First-principles data

- rutile germanium oxide (P4_2/mnm), technetium substituting for germanium, charge +1, spin 1, about C2h symmetry, nucleus: Tc with 6 O at 1.91 to 1.94 Å, part of the defect and with the most spin: PBEsol on HSE06 geometries (remark: transition-metal guests' couplings missed their lab check; the ground state is unsure; the orbital term is left out, and may be large) isotropic ⁹⁹Tc hyperfine coupling a -177 MHz, axial ⁹⁹Tc hyperfine coupling b (A∥ = a + 2b) 53.6 MHz
- rutile stannic oxide, pair made of aluminum substituting for tin and aluminum substituting for tin, charge -1, spin 1/2, about Cs symmetry, nucleus: Sn with 6 O at 2.06 to 2.09 Å, 4.67 Å from the atom with the most spin: HSE06 hybrid DFT net spin on the atom (in its Voronoi cell) -0.001 electrons
- amorphous Si2N2O functionalized with 1.7 NH2, 3.4 OH and 3.4 NH nm⁻², plus 3.4 adsorbed HCl nm⁻², 1.18 nm² cell: HSE06//r²SCAN+rVV10 (remark: a rebuilt layer, which a real surface needn't reach; one patch of a glass that a learned potential made; the starting surface has a lower form) shift of the vacuum level from the unmodified surface (against the potential deep in the slab) 0.85 eV
- N on Si's site near the interface of SiO2 on Si(001) (model 2), 0.8 Å into the amorphous SiO2 from interface 1: HSE06 hybrid DFT (remark: one site in one model; includes a wider rearrangement of the stack; its rebonding leaves an atom further out short of a bond; its depth differs with its charge; this method missed its lab check) transition level above valence band of Si (+1/-1) 0.92 eV
- transition state of the gas-phase ligand exchange V(N(CH3)2)4 + SiH2Cl2 → V(N(CH3)2)3Cl + SiH2ClN(CH3)2, doublet path: ωB97X-D3(BJ) magnitude of the imaginary frequency 101 cm-1, total Hirshfeld charge on the first reactant's atoms 0.25 e, net spin population on the first reactant's atoms 0.98
- initially clean ZrN(100) after adsorption of 4.8 S atoms per nm², removal of one surface atom as Zr(g), 0.84 nm² cell: r²SCAN+rVV10 (remark: not checked against measurements; a rebuilt layer, which a real surface needn't reach; an upper bound) removal energy (at the easiest site found, with any ligands taken from the surface) 8.59 eV
- α-cristobalite SiO2(101) with 4.9 single silanols per nm², band of the O-H stretch of hydrogen-bonded OH bonded to Si (the higher in wavenumber of 2 such; one mode per cell) at the reacting site after the step Ge-O-H* + HfCl4 → Ge-O-HfCl3* + HCl (earlier: GeCl4 binds at O-H and loses Cl as HCl, then H2O replaces the grafted group's Cl with OH, releasing HCl (three times)), 1.6 nm² cell: r²SCAN+rVV10 (remark: the product may have lower forms) mean length of the stretching bonds 0.973 Å, Cartesian force constant between the bond's two atoms (along the bond) 43.5 eV/Å², hydrogen-bond length from H to Cl 2.14 Å
- cleavage of the Si–Ge bond by aqueous F⁻ in the Si(GeH3)(OH)2-GeH3 cluster model of SiGe, no further explicit waters, etchant at 1 mol/L, associative path: ωB97M-V/C-PCM//B3LYP-D4 (remark: this method missed its lab check; the change with temperature is unreliable; with so few waters the barrier may be far off; ωB97M-V's barriers for Ge and SiGe are far above those from measured etch rates) log10 of the Eyring rate per bond in s⁻¹ (80 °C, 1 mol/L of etchant) 10.2